Computed values

Task: estimate the GGA-PBEsol result for tetragonal Nb₅Pd₂ (I4/mmm) (remark: without LO-TO splitting).
Answer: ω_max(Γ) 243 cm-1